Calculated properties

Task: estimate the DFT-r2SCAN result for an O atom (bonded to 2 Ga and 1 Zn; 3.53 Å from the defect) at an O vacancy holding two H (charge +2; as one H on metal and a hydroxyl; the missing O was bonded to 1 In and 2 Ga; nearest metals Ga at 1.9 Å, Ga at 2.1 Å, In at 2.3 Å, Zn at 2.9 Å and Zn at 3.1 Å) in InGaZnO4 in the amorphous state (remark: not checked against measurements; a learned potential made the glass; includes a lasting rearrangement of the glass; without the cell's charged background, about 0.2 eV higher per unit of positive charge; with the core hole its sign may differ).
Answer: O 1s XPS binding energy shift (initial-state approximation) referenced to the mean of all O sites in the defect-free film 0.33 eV and O 1s BE shift (initial state only, same atom, defective minus pristine) 0.13 eV